At the DFT-HSE06 level, the (001) surface of FePd3Cu (space group Cmcm) (7.7 Å film) (remark: doubtful: the cells may be in different spin or electronic states, so their differences needn't come from the stated change) shows a DOS within ~0.2 eV of EF of 0.252 states/eV per atom, a spin polarization near the Fermi level of -15.22 % and a largest local spin magnetic moment μ_spin of 3.762 μ_B.
At the PET-MAD-S 1.6 (machine-learned potential) level, Ca3PtGa3Sn2 (space group P-62m) (remark: without LO-TO splitting) shows a highest phonon wavenumber at q = 0 (without LO–TO splitting) of 215 1/cm.
At the rev-vdW-DF2 level, Bi5SbTe9 (space group Cm) (remark: doubtful: the gap is so narrow that the bands may be inverted) shows a reciprocal of the direction-averaged inverse hole effective mass of 0.092 m_e.
According to BEEF-vdW, NaSr3Sb2H (space group Immm) has a reciprocal of the direction-averaged inverse hole effective mass of 0.291 m_e.
According to TM, a substitutional As impurity at the Ge site in Hf3Ru4Ge (space group Pmmm) (1 in 4) has a DOS within ~0.4 eV of EF of 0.295 states/eV per atom.
At the r²SCAN+SOC level, BaCa2Zn2Ga2(11-20) (space group R-3m) (11.4 Å film) (remark: doubtful: it includes the strain energy of another functional's geometry) shows a specific surface energy of 0.84 J/m2.
At the MS-PBEl level, a neutral Pd-on-Se antisite in a sheet of PdSeO3 (40-atom cell) (remark: doubtful) shows an electron affinity χ of 4.44 eV.
At the DFT-HSE06 level, a substitutional Ag impurity at the Bi site in Pt5GaBi (space group P4/mmm) (1 in 4) shows an energy of substitution of 1.61 eV.
At the HISS level, Pb2SeO4F2(001) (space group C2/c) (8.3 Å film) shows a calculated energy gap of 5.82 eV.
According to RPA@r²SCAN, Sn2SiSe3S (space group Cm) has a ΔHf of -0.45 eV/atom.
According to MEAM (force field), Ti3Pt5(110) (space group P4/mmm) (7.0 Å film) has a specific surface energy of 2.24 J/m2.
According to DFT-r2SCAN, CrPd2Au6(001) (space group C2/m) (12.1 Å film) (remark: not the ground state) has a specific surface energy of 1.25 J/m2.
At the DFT-r2SCAN level, a substitutional Ni impurity at the Ir site in Ru2IrCo (space group P-6m2) (25% Ni) shows a DOS within ~0.4 eV of EF of 1.034 states/eV per atom, a spin polarization near the Fermi level of 2.24 % and a largest local spin magnetic moment μ_spin of 1.777 μ_B.
According to DFT-r2SCAN, HfCuGeSi(100) (space group P4/nmm) (11.1 Å film) has a vacuum work function of 4.46 eV.
According to DFT-r2SCAN, BaCdO2(001) (space group Pnma) (11.9 Å film) has an electron affinity χ of 3.54 eV.
According to r²SCAN+D3(BJ), HgZnO2 (space group R-3m) has a CBM effective mass of 0.35 m_e.
According to DFT-PBEsol, Ti4NiCu (space group P4/mmm) has a DOS within ~0.4 eV of EF of 0.771 states/eV per atom.
At the DFT-HSE06 level, the (110) face of tantalum monoxide (TaO) (space group Pm-3m) (15.8 Å film) shows a calculated energy gap of 0.00 eV.
According to HISS, Ca2Cu2Sn(100) (space group C2/c) (14.1 Å film) (remark: doubtful: it includes the strain energy of another functional's geometry) has a specific surface energy of 0.86 J/m2.
At the SevenNet-l3i5 (machine-learned potential) level, Ga2Al6P6BiSb (space group Cm) shows a mean atomic volume of 23.1 Å^3/atom.
According to optB88-vdW, the (11-20) surface of SrAs (space group P-6m2) (12.0 Å film) (remark: doubtful) has a DOS within ~0.2 eV of EF of 0.272 states/eV per atom.
At the PBEsol+SOC level, a 2D sheet of Ta2CrS6 (space group C2/m) (1 layer) shows a DOS within ~0.2 eV of EF of 0.318 states/eV per atom, a largest local spin magnetic moment μ_spin of 2.454 μ_B and a magnitude of the largest atomic orbital magnetic moment of 0.016 μ_B.
According to MVS, La2ZnCrO6 (space group R-3) has a largest local spin magnetic moment μ_spin of 2.106 μ_B.
According to DFT-r2SCAN, tantalum pentoxide (Ta2O5) (space group Cmmm) has a unit-cell edge length a of 3.845 Å, a lattice constant b of 13.06 Å and a unit-cell edge length c of 3.865 Å.
At the PBE0 level, a substitutional N impurity at the O site (site 4 of 4) in scandium tantalate (ScTaO4) (space group P2_1) (6.25% N) shows a calculated energy separation between the highest filled and lowest empty states of 3.351 eV, a cell spin magnetic moment of 1 μ_B and a largest local spin magnetic moment μ_spin of 0.527 μ_B.
According to DFT-PBEsol, UFeAs2 (space group P4/nmm) has a unit-cell edge length a of 3.932 Å and a unit-cell edge length c of 8.569 Å.
According to PBE0, sodium bifluoride (NaHF2) (space group Pnnm) has a calculated largest energy gap near the Fermi level of 10.32 eV and a calculated energy separation between the highest filled and lowest empty states of 10.32 eV.
At the BEEF-vdW level, MgGe2O5 (space group C2/c) shows a calculated largest energy gap near the Fermi level of 2.143 eV and a calculated energy separation between the highest filled and lowest empty states of 2.143 eV.
According to DFT-r2SCAN, Sc8P2As2Bi3Sb (space group C2/m) has a calculated energy gap of 0.00 eV.
At the DFT-HSE06 level, a substitutional Cr impurity at the Mo site in molybdenum mononitride (MoN) (space group P3m1) (1 in 18) shows a DOS within ~0.4 eV of EF of 0.425 states/eV per atom, a spin polarization near the Fermi level of -0.81 %, a cell spin magnetic moment of 3.455 μ_B and a largest local spin magnetic moment μ_spin of 3.120 μ_B.
At the PBEsol+DMFT level, a neutral vacancy on the N sublattice (next to 6 Ta) in TaNbN (space group P-3m1) (24-atom cell) shows a highest long-lived on-site d-electron moment in the paramagnetic (PM) phase of 0.065 μ_B and a maximum instantaneous local moment of a d shell of 1.677 μ_B.
According to DFT-HSE06, CsVSSe2 (space group P-1) has a mean atomic volume of 30.7 Å^3/atom.